First-principles data

According to DFT-r2SCAN, Mn impurity at the Σ5 (310)[001] symmetric tilt grain boundary in face-centered cubic Cu (solute swapped for a Cu atom 2.7 Å from the plane of the boundary, one per 0.81 nm² of boundary area) (remark: this method missed its lab check) has a segregation energy from a substitutional site in bulk Cu (negative if bound) of -0.03 eV.
According to DFT-r2SCAN, indium at the coincidence-lattice interface of copper (111) with the titanium-terminated (111) face of TiN (0.66 nm² of interface per solute atom, surface cell ratio 4:3, relative rotation 30°, residual TiN strain -2.4% / -2.4%) (remark: not checked against measurements; an idealized interface, with no sites tried inside the TiN) has a segregation energy from a substitutional site in bulk Cu (negative if bound) (most stable site) of -0.15 eV.